5-cation-layer brookite TiO2(100) slab in vacuum, indexed on a 9.2 × 5.4 × 5.1 Å cell, bare by one-shot HSE06 on r²SCAN+rVV10 orbitals and geometries (remark: not checked against measurements; these methods wrongly put other TiO2 phases below rutile) => energy relative to bulk rutile (P42/mnm) 307.4 meV per cation, parent-crystal energy referenced to the bulk P42/mnm rutile phase -42.7 meV per cation